Calculated properties

CuZr (Pm-3m), under biaxial strain of +3% in the (111) plane, other dimensions fixed | DFT-LDA (remark: doubtful) | average in-plane normal stress (+ tensile, − compressive): 8.469 GPa
CdHgSe2 (P-4m2), under biaxial strain of -4.5% in the (001) plane, other dimensions fixed | DFT (PBE) | average in-plane normal stress (+ tensile, − compressive): -5.191 GPa
Ta3NbN4O4 (Cm), (001)-plane biaxial strain: +2% | DFT (r2SCAN) | average in-plane normal stress (+ tensile, − compressive): 8.963 GPa
sylvanite AuAgTe4, (100)-plane biaxial strain: -3% | PBE+D3(BJ) | average in-plane normal stress (+ tensile, − compressive): -2.149 GPa
RhNiCu (I4mm), under biaxial strain of +2% in the (001) plane, other dimensions fixed | DFT (PBE) (remark: doubtful) | average in-plane normal stress (+ tensile, − compressive): 7.234 GPa
Sn4SiGe3 (P3m1), +3% biaxial strain in the (0001) plane | DFT (PBE) | average in-plane normal stress (+ tensile, − compressive): 2.936 GPa
Al4Sb3P (P-43m), under biaxial strain of -3% in the (001) plane, other dimensions fixed | DFT (PBEsol) | average in-plane normal stress (+ tensile, − compressive): -4.621 GPa
HgZnSeTe (P3m1), under biaxial strain of +3% in the (11-20) plane, other dimensions fixed | rev-vdW-DF2 | average in-plane normal stress (+ tensile, − compressive): 2.698 GPa
Ti4NiP (P4/mcc), under biaxial strain of +1.5% in the (100) plane, other dimensions fixed | DFT (PBEsol) (remark: doubtful) | average in-plane normal stress (+ tensile, − compressive): 4.768 GPa
Na5Cl4Br (R-3m), under biaxial strain of -2.25% in the (0001) plane, other dimensions fixed | optB88-vdW | average in-plane normal stress (+ tensile, − compressive): -1.583 GPa
HfZrGe2O8 (I-4), +2% biaxial strain in the (001) plane | DFT (PBE) | average in-plane normal stress (+ tensile, − compressive): 8.248 GPa
InGaO3 (R32), under biaxial strain of +2.4% in the (0001) plane, other dimensions fixed | DFT (PBE) | average in-plane normal stress (+ tensile, − compressive): 9.452 GPa
Sc4InN5 (R-3m), -2% biaxial strain in the (0001) plane | DFT-LDA | average in-plane normal stress (+ tensile, − compressive): -10.71 GPa
RhCuAl2 (P4mm), +1% biaxial strain in the (001) plane | DFT (PBE) (remark: doubtful) | average in-plane normal stress (+ tensile, − compressive): 2.104 GPa
LiCaGa (P-6m2), -1.6% biaxial strain in the (0001) plane | DFT (PBEsol) | average in-plane normal stress (+ tensile, − compressive): -1.341 GPa
SiO2 (silicon(IV) oxide) (P1), under biaxial strain of -3.6% in the (001) plane, other dimensions fixed | DFT (PBEsol) | average in-plane normal stress (+ tensile, − compressive): -3.405 GPa